DFT results

a (100)-oriented monoclinic SnAuPd₄ surface in C2/m (16.7 Å slab) was studied in rev-vdW-DF2, where its density of states N(E) averaged over approximately EF ± 0.2 eV equals 0.492 states/eV per atom. Ti2WCo3Ge3 in Amm2 was studied in HSEsol, where its density of states N(E) averaged over approximately EF ± 0.2 eV equals 0.420 states/eV per atom, its spin polarisation near the Fermi level equals 4.65 % and its maximum site-projected spin moment equals 1.562 μB. a (100)-oriented monoclinic Sn₂Ti₃N₅ surface in C2/m (15.0 Å slab) was studied in DFT-LDA, where its density of states N(E) averaged over approximately EF ± 0.2 eV equals 0.226 states/eV per atom. cubic CrNb in Pm3̄m was studied in r²SCAN, where its density of states N(E) averaged over approximately EF ± 0.2 eV equals 0.842 states/eV per atom and its mean magnitude of the group velocity on the Fermi surface equals 5.585 10⁵ m/s. Within HSE, tetragonal Ni₂NdGe₂ in I4/mmm is found to have a density of states N(E) averaged over approximately EF ± 0.2 eV of 0.760 states/eV per atom, a spin polarisation near the Fermi level of 71.99 % and a maximum site-projected spin moment of 3.417 μB. hexagonal InCuLu in P6̄2m was studied in BEEF-vdW (remark: doubtful), where its density of states N(E) averaged over approximately EF ± 0.2 eV equals 0.424 states/eV per atom. Within r²SCAN, a (010)-oriented orthorhombic PtMo₂Ti₃ surface in Cmmm (6.6 Å slab) is found to have a density of states N(E) averaged over approximately EF ± 0.2 eV of 1.083 states/eV per atom. Within SG4, a (110)-oriented slab of CoIr₂Ge₄ (with a thickness of about 10 Å, orientation given in the ordered crystal's own axes) is found to have a density of states N(E) averaged over approximately EF ± 0.2 eV of 0.623 states/eV per atom. Within HSE, tetragonal CuCo₂Zr₂ in P4/mbm is found to have a density of states N(E) averaged over approximately EF ± 0.2 eV of 0.711 states/eV per atom. tetragonal CrNb₂Ta₂N₅ in I4mm was studied in BEEF-vdW (remark: not the ground state), where its density of states N(E) averaged over approximately EF ± 0.2 eV equals 0.426 states/eV per atom, its spin polarisation near the Fermi level equals 6.95 % and its maximum site-projected spin moment equals 2.754 μB. Within r²SCAN, orthorhombic Ru₂SrGe₂ in Fddd is found to have a density of states N(E) averaged over approximately EF ± 0.2 eV of 0.241 states/eV per atom. a (010)-oriented monoclinic In₂Sc₃Se₆ surface in C2/m (17.3 Å slab) was studied in GGA-PBEsol, where its density of states N(E) averaged over approximately EF ± 0.2 eV equals 0.334 states/eV per atom. Within HSE, a (010)-oriented orthorhombic MoW₄Nb surface in Amm2 (4.7 Å slab) is found to have a density of states N(E) averaged over approximately EF ± 0.2 eV of 0.450 states/eV per atom. Within HSE, the (11-20) surface of Au3AgZn4 in R-3m (6.6 Å film) is found to have a density of states N(E) averaged over approximately EF ± 0.2 eV of 0.239 states/eV per atom. Within HSE, a (110)-oriented tetragonal ZnZrSc₄ surface in P4/mmm (4.5 Å slab) is found to have a density of states N(E) averaged over approximately EF ± 0.2 eV of 0.802 states/eV per atom. Within MS-B86bl, a (001)-oriented monoclinic Al₂GaMg₂ surface in P2/m (13.8 Å slab) is found to have a density of states N(E) averaged over approximately EF ± 0.2 eV of 0.499 states/eV per atom. a (112̄0)-oriented rhombohedral CrAuTe₂ surface in R3̄m (3.9 Å slab) was studied in HSE, where its density of states N(E) averaged over approximately EF ± 0.2 eV equals 0.195 states/eV per atom, its spin polarisation near the Fermi level equals 100 % and its maximum site-projected spin moment equals 3.594 μB. a (010)-oriented orthorhombic NiTiHfSi₃ surface in Amm2 (3.7 Å slab) was studied in PBEsol+SOC, where its density of states N(E) averaged over approximately EF ± 0.2 eV equals 0.774 states/eV per atom, its maximum site-projected spin moment equals 0.854 μB and its maximum magnitude of the site-projected orbital moment equals 0.019 μB. Within r2SCAN+D3(BJ)-ATM, the (100) surface of YRh2Zn2 in P4/mbm (10.8 Å film) is found to have a density of states N(E) averaged over approximately EF ± 0.2 eV of 0.450 states/eV per atom. rhombohedral Fe₄Mn in R3̄m was studied in WC, where its density of states N(E) averaged over approximately EF ± 0.2 eV equals 1.026 states/eV per atom, its spin polarisation near the Fermi level equals 50.35 % and its maximum site-projected spin moment equals 2.092 μB. Within HSE, a (010)-oriented monoclinic AgCaGe₂ surface in P2₁/m (6.4 Å slab) is found to have a density of states N(E) averaged over approximately EF ± 0.2 eV of 0.228 states/eV per atom. Within r²SCAN, a (110)-oriented monoclinic Zr₂Hf₂N₃ surface in C2/m (9.2 Å slab) is found to have a density of states N(E) averaged over approximately EF ± 0.2 eV of 0.526 states/eV per atom. orthorhombic ordered Sb₂Se₁.₅Te₁.₅ in Immm was studied in r²SCAN, where its density of states N(E) averaged over approximately EF ± 0.2 eV equals 0.486 states/eV per atom. Within r²SCAN, a (100)-oriented slab of Nb₂HfSi₂ (~10 Å thick, indexed on the ordered crystal's axes, outermost Nb replaced by Zr) is found to have a density of states N(E) averaged over approximately EF ± 0.2 eV of 0.629 states/eV per atom. a (110)-oriented cubic RhRuNbSc surface in F4̄3m (6.7 Å slab) was studied in r²SCAN, where its density of states N(E) averaged over approximately EF ± 0.2 eV equals 0.667 states/eV per atom. Within DFT-LDA, a (112̄0)-oriented hexagonal SnY₂N surface in P6₃/mmc (8.7 Å slab) is found to have a density of states N(E) averaged over approximately EF ± 0.2 eV of 0.638 states/eV per atom. Within r²SCAN, the (110) surface of Sc2CoGa in Fm-3m (4.5 Å film) (remark: not the ground state) is found to have a density of states N(E) averaged over approximately EF ± 0.2 eV of 0.761 states/eV per atom and a maximum site-projected spin moment of 0.505 μB. tetragonal Pd₅ZrSc₄ in P4/mmm was studied in mTASK, where its density of states N(E) averaged over approximately EF ± 0.2 eV equals 0.637 states/eV per atom. Within r²SCAN, a (311)-oriented fluorite-type Sn₂Pt surface (7.8 Å slab) is found to have a density of states N(E) averaged over approximately EF ± 0.2 eV of 0.375 states/eV per atom. a (110)-oriented tetragonal InFe₂Ti surface in P4/mmm (4.2 Å slab) was studied in BEEF-vdW (remark: doubtful), where its density of states N(E) averaged over approximately EF ± 0.2 eV equals 0.881 states/eV per atom, its spin polarisation near the Fermi level equals -22.51 % and its maximum site-projected spin moment equals 1.905 μB. Within GGA-PBEsol, a (112̄0)-oriented hexagonal Y₄SnC₂Bi surface in P6̄m2 (7.2 Å slab) is found to have a density of states N(E) averaged over approximately EF ± 0.2 eV of 0.331 states/eV per atom. a (110)-oriented tetragonal Al₃Mn₄Ta surface in P4/mmm (8.5 Å slab) was studied in HSE, where its density of states N(E) averaged over approximately EF ± 0.2 eV equals 0.405 states/eV per atom, its spin polarisation near the Fermi level equals -30.03 % and its maximum site-projected spin moment equals 4.083 μB.